Computed values

amorphous SiO2 with 4.1 OH per nm², band of the antisymmetric Si-O stretch of O bonded to two Si (the lower in wavenumber of 2 such; one mode per cell) at the reacting site after the step O-H* + O-SiMe2(NMe2)* → (O)2SiMe2* + HNMe2 (earlier: SiMe2(NMe2)2 binds at O-H and loses NMe2 as HNMe2), 1.5 nm² cell by r2SCAN+rVV10 (remark: one small patch, and a learned potential made the glass; the product may have lower forms) => average bond length for the stretching mode 1.647 Å, Cartesian harmonic force constant k coupling the two atoms along their bond 21.9 eV/Å², fraction of the band's vibrational character from the assigned motion 71 %
otherwise H-covered Si(110), band of the antisymmetric Si-H stretch of SiH3 bonded to Si (one mode per cell) at the reacting site after the step Si2H6(g) → SiH3* + SiH3* (at two bonded surface atoms (bare Si and bare Ge)), 1.3 nm² cell by r2SCAN+rVV10 (remark: the product may have lower forms) => average bond length for the stretching mode 1.487 Å, Cartesian harmonic force constant k coupling the two atoms along their bond 16.4 eV/Å²
InGaZnO$_4$ (amorphous, surface OH: 6.9 nm⁻²), band of the Si-O stretch of O bonded to Ga and Si (mixed with the Ga-O stretch of O bonded to Ga and Si; 2 modes per cell) at the reacting site after the step O-H* + O-SiMe2(NMe2)* → (O)2SiMe2* + HNMe2 (earlier: SiMe2(NMe2)2 binds at O-H and loses NMe2 as HNMe2), in-plane cell area of 1.2 nm² by rev-vdW-DF2 (remark: one small patch, and a learned potential made the glass; the product may have lower forms) => average bond length for the stretching mode 1.654 Å
β-Si3N4(0001) with 6.0 NH2 and 6.0 NH per nm², band of the N-H stretch of hydrogen-bonded NH2 bonded to Si (the higher in wavenumber of 2 such; one mode per cell) at the reacting site before the step N-Hf(NH2)(NMe2)2* + NH3 → N-Hf(NH2)2(NMe2)* + HNMe2 (earlier: Hf(NMe2)4 binds at N-H and loses NMe2 as HNMe2, then NH3 replaces the grafted group's NMe2 with NH2, releasing HNMe2), 1.5 nm² cell by rev-vdW-DF2 => average bond length for the stretching mode 1.021 Å